Calculated properties

r2SCAN meta-GGA run on gallium(III) arsenide, Be_Ga-Hᵢ complex, defect charge of 0 finished: Bader charge of As (one atom 2.4 Å from the defect's centre) = -0.22 e, Bader charge of As (mean over 3 atoms 2.5 Å from the defect's centre) = -0.98 e, Bader charge of Ga (mean over 3 atoms 3.8 Å from the defect's centre) = 0.66 e, Bader charge of Ga (mean over 4 atoms 4.0 Å from the defect's centre) = 0.67 e, Bader charge of Ga (mean over 3 atoms 4.3 Å from the defect's centre) = 0.66 e